Calculated properties

formula  system  theory  remark  result
α-cristobalite SiO2(101) with 4.9 single silanols per nm²  band of the antisymmetric C-H stretch of CH3 bonded to N (the higher in wavenumber of 2 such; 5 modes per cell) at the reacting site after the step O-H* + HfCp(NMe2)3 → O-Hf(NMe2)3* + CpH, 1.6 nm² cell  rev-vdW-DF2  not checked against measurements; the product may have lower forms  infrared intensity (per cell, field normal to the surface) 15 km/mol
atomic N adsorbed on hydroxylated tetragonal SrTiO3(001), SrO-ended, with 3.3 OH that bridge two Sr and 3.3 lattice OH per nm²  areal density of adsorbates: 0.83 nm⁻²  r²SCAN+rVV10  not checked against measurements; the real surface's reconstruction is left out; the surface is metastable, as it has a lower form; a bond of the surface opens  adsorption energy (negative if bound) -1.79 eV; adsorption energy (against half a free N2 molecule) 3.01 eV
Re at the Cu(111)/TiN(111) coincidence interface with Ti-terminated TiN  most stable solute position, Γ = 1/0.66 atoms/nm², 4:3 interface supercell, twisted by 30°, TiN lattice strained -2.4% and -2.4%  r²SCAN  an idealized interface, with no sites tried inside the TiN  shortest Re-Ti distance from the solute 2.41 Å; shortest Re-Cu distance from the solute 2.48 Å; Bader charge of the Re solute -0.61 e; Voronoi volume of the Re solute 12.9 Å³
bulk ZnTe (F-43m) in which Br substitutes for 6.25% of the Te (N_Br = 1.1×10²¹ cm⁻³)  ordered neutral dopants, r2SCAN+rVV10 lattice parameters of the pristine host, spin-orbit coupling neglected  LAK on r²SCAN geometries  not checked against measurements  shift of the valence band edge on doping (aligned at the host's cores) -0.129 eV; spectral weight kept by the valence band edge 93 %; share of the valence band edge on Br 1.2 %; shift of the conduction band edge on doping (aligned at the host's cores) -0.315 eV; spectral weight kept by the conduction band edge 86 %; share of the conduction band edge on Br 3.8 %
added carbon atom in amorphous Ta75Si25  zero-point energy omitted, average of the model structures  RPBE on rescaled r²SCAN geometries  not checked against measurements; for H in metallic glasses such barriers are mostly above the measured ones; a learned potential made the glass  activation energy of permeation (per atom, from diamond) 0.80 eV
fluorinated monoclinic HfO2(001), with 7.6 bridging F per nm²  Si atom (bonded to N and 3 C) of intact adsorbed SiMe3(NMe2), coverage 0.95 per nm²  PBEsol ΔSCF on r²SCAN+rVV10 geometries  its lab check passed, but had no case like this; one of several forms of this termination; the surface is metastable, as it has a lower form  core-level Si 2p3/2 binding energy (from the vacuum level of the adsorbate-free surface, calibrated to one measured line) 106.29 eV
gaseous VS2  name: vanadium disulfide  binary-encounter-Bethe (BEB) theory on Hartree-Fock orbitals with an ωB97M-V threshold  not checked against measurements; its ionization threshold is unsure  total electron-impact ionization cross section at 10 eV 0.317 Å²; total electron-impact ionization cross section at 12 eV 1.22 Å²; total electron-impact ionization cross section at 15 eV 3.35 Å²; total electron-impact ionization cross section at 20 eV 6.10 Å²
amorphous In-Ga-Zn-O (In:Ga:Zn = 2:1:3)  O atom (bonded to 1 In and 3 Zn; 3.17 Å from the defect) at an O vacancy holding two H (charge 0; as two H on metals; the missing O was bonded to 3 In and 1 Zn; nearest metals In at 2.0 Å, In at 2.1 Å, Zn at 2.5 Å, In at 2.6 Å and Zn at 3.2 Å)  HSE06 on r²SCAN geometries  such values missed their lab check; a learned potential made the glass  quadrupole coupling C_Q of ¹⁷O -2.67 MHz
pristine Cu(111) after an uptake of 9.1 O atoms nm⁻²  recoil ejection of CuO from the surface, outward normal recoil on the CuO moiety as a whole, bridging ligands shared with neighbours included, surface coordination 6 Cu-Cu/1 Cu-O/2 O-Cu, Cu 0.75 Å down from the highest atom, 0.66 nm² surface cell, 0 K  r²SCAN molecular dynamics  not checked against measurements; may be off, as the trajectory didn't conserve energy well  outward kinetic energy left to the CuO once it has escaped (estimated after a recoil of 11.09 eV) 1.08 eV
amorphous In-Ga oxide (In:Ga = 1:5)  Ga atom (bonded to 5 O; 3.52 Å from the defect) at an O vacancy holding one H (charge -1; as H on metal; the missing O was bonded to 1 In and 2 Ga; nearest metals Ga at 1.7 Å, In at 1.8 Å, Ga at 2.2 Å, Ga at 3.2 Å and Ga at 3.3 Å)  r²SCAN  such values missed their lab check; a learned potential made the glass; metals trap two of the electrons, and in HSE06 such forms are almost never as stable as charge +1  quadrupole coupling C_Q of ⁷¹Ga 17.4 MHz; field-gradient asymmetry η 0.37
SiH2(NEt2)2 adsorbed on 4H-SiC(0001), with one H on each top Si atom  not dissociated, surface concentration 0.64E14 cm-2  r²SCAN+rVV10  -  deformation energy of the surface 0.00 eV; deformation energy of the adsorbate 0.01 eV; interaction energy of the deformed adsorbate and surface -0.50 eV; nonlocal dispersion term of the adsorption energy -0.43 eV
the aqueous cleavage of the Si-N bond of Si(NHSiH3)F2-NHSiH3 (a cluster model of silicon nitride) by OH⁻ with N(CH3)4⁺  3 further explicit waters, etchant at 1 mol/L, its parts already together, associative path  PBE0-D3(BJ)/SMD//B3LYP-D4  this method missed its lab check; the change with temperature is unreliable; ωB97M-V's Si-N barriers are far below those from measured etch rates  log10 of the Eyring rate per bond in s⁻¹ (80 °C, 1 mol/L of preassociated etchant) 6.3
CH4 on an otherwise clean Nb(110) surface  not dissociated, surface concentration 0.81E14 cm-2  r²SCAN+rVV10  -  deformation energy of the surface 0.02 eV; deformation energy of the adsorbate 0.01 eV; interaction energy of the deformed adsorbate and surface -0.17 eV; nonlocal dispersion term of the adsorption energy -0.12 eV; zero-point energy change on adsorption 0.01 eV; highest harmonic wavenumber of the adsorbate 3150 cm-1
clean Ge(001)-(2×1) surface, ε_xx = ε_yy = −3.0%  neutral Sn atom on Ge's site, cell cross-section 1.20 nm² parallel to the surface  RPBE//r²SCAN+rVV10  r2SCAN+rVV10 missed its lab check  segregation energy from the ninth atomic layer to the top atomic layer (negative if favourable) -0.63 eV; segregation energy from the ninth atomic layer to the second atomic layer (negative if favourable) -0.30 eV; segregation energy from the ninth atomic layer to the third atomic layer (between the dimer rows) (negative if favourable) -0.23 eV; segregation energy from the ninth atomic layer to the fourth atomic layer (between the dimer rows) (negative if favourable) -0.11 eV; segregation energy from the ninth atomic layer to the sixth atomic layer (negative if favourable) -0.06 eV
reaction AlH2(N(CH3)3)* → AlH(N(CH3)3)* + H* on Al-terminated D023-ZrAl3(110)  -  harmonic transition-state theory on RPBE//rev-vdW-DF2  -  log10 of the forward rate constant in s⁻¹ (200 °C) 10.0; log10 of the forward rate constant in s⁻¹ (300 °C) 10.7; log10 of the forward rate constant in s⁻¹ (400 °C) 11.1; log10 of the backward rate constant in s⁻¹ (300 °C, per site at unit coverages) 11.4
unpassivated (110) face of rutile-structured SnO2  ordered monolayer of the phosphonic acid C4H11O3P (R-PO(OH)2 → RPO3H* + H*, R = butyl, H* on a surface anion), molecular coverage 3.11 nm⁻², 2 per periodic cell  rev-vdW-DF2  this kind of calculation missed its lab check; sensitive to the slab's thickness; a proton has passed between the heads, so the equation gives their average form  monolayer thickness (from the uncoated surface's top atom to the molecules', not counting H) 4.6 Å